Simulation summary

formula & system & method & remark & change in the vacuum level from the unmodified surface, with potentials aligned deep in the slab [eV] \\
\hline
C(100)-(2×1):H diamond, one H per dimer atom, loaded with 1.0 adsorbed HCl per nm² & in-plane supercell area: 1.01 nm2 & r2SCAN+rVV10 & a rebuilt layer, which a real surface needn't reach; this method missed its lab check on level shifts & 0.36 \\
initially clean bixbyite Y₂O₃(111) after adsorption of 6.2 HBr/nm² & in-plane supercell area: 1.94 nm2 & rev-vdW-DF2//r2SCAN+rVV10 & a rebuilt layer, which a real surface needn't reach & 1.04 \\
initially bare rutile SnO2(110), after replacing 0.8 O per nm² by S & in-plane supercell area: 1.29 nm2 & r2SCAN+rVV10 & sensitive to the slab's thickness & 0.02 \\
partially I-substituted Si(110):H (one H per top Si atom, 0.8 H nm⁻² exchanged for I) & in-plane supercell area: 1.25 nm2 & r2SCAN+rVV10 & this method missed its lab check on level shifts & 0.17 \\
initially bare 4H-SiC(11-20), after adsorbing 0.9 HF per nm² & 1.07 nm² cell & r2SCAN+rVV10 & this method missed its lab check on level shifts & 0.04 \\
initially bare Si₀.₅Ge₀.₅(100)-p(2×2) with buckled dimers after adsorption of 3.3 O per nm² & in-plane supercell area: 1.23 nm2 & r2SCAN+rVV10 & a rebuilt layer, which a real surface needn't reach; one random arrangement of the alloy; this method missed its lab check on level shifts & 0.22 \\
pristine rutile GeO₂(110) after adsorption of 5.6 HCl/nm² & in-plane supercell area: 1.07 nm2 & HSE06//r2SCAN+rVV10 & sensitive to the slab's thickness & 0.04 \\
initially clean α-Al₂O₃(11̄02) surface with 4.1 O atoms per nm² each replaced by 2 Cl & in-plane supercell area: 1.22 nm2 & rev-vdW-DF2//r2SCAN+rVV10 & a rebuilt layer, which a real surface needn't reach & 1.54 \\